Simulation summary

Q: What does PBEsol give for a freestanding sheet of ordered ZrTe1.5Se0.5 (remark: doubtful: the cell and its end members may not have kept one structure)?
A: The E_mix (reference: ZrTe2 and ZrSe2 sheets of the same type) is 3.312 meV per atom.